First-principles data

CHGNet 0.3.0+D3(BJ) (machine-learned potential) run on Ba2TiSnO6 [Pmm2], +2% biaxial strain in the (001) plane finished: strain energy = 9.009 meV per atom, mean biaxial stress (tension positive) = 4.990 GPa